r2SCAN gives Ba2CN2I2 (space group C2/m) a theoretical minimum vertical band gap of 4.159 eV.

HSE06 predicts that the (110) surface of SnGe2 (space group Imma) (6.0 Å film, hydrogen-capped) has a theoretical minimum vertical band gap of 2.840 eV.

LDA predicts that monoclinic lithium scandium iodide LiScI$_4$ (space group C2/m) has a theoretical minimum vertical band gap of 1.460 eV.

PBEsol predicts that the (010) surface of monoclinic In$_2$PSb (space group Cm) (slab thickness = 8.8 Å) has a theoretical minimum vertical band gap of 1.034 eV.

HSE03 predicts that the (100) surface of Li2BaAs2 (space group I4/mmm) (11.2 Å film) has a theoretical minimum vertical band gap of 0.772 eV.

LDA gives the (100) surface of Na2TlPS4 (space group I-42m) (10.6 Å film) a theoretical minimum vertical band gap of 2.231 eV.

HSE06 predicts that the (11$\bar{2}$0) surface of hexagonal KICl$_2$ (space group P6$_3$/mmc) (slab thickness = 12.5 Å) has a theoretical minimum vertical band gap of 3.247 eV.

HISS+SOC gives rhombohedral CdZn$_4$Se$_4$Te (space group R3m) a theoretical minimum vertical band gap of 0.643 eV and a harmonic average of the effective mass of holes over crystal directions of 0.294 m_0.